crystal	space group	functional	remark	calculated band gap [eV]
Au4Mn	C2/m, #12	DFT-PBEsol	not the ground state	0.00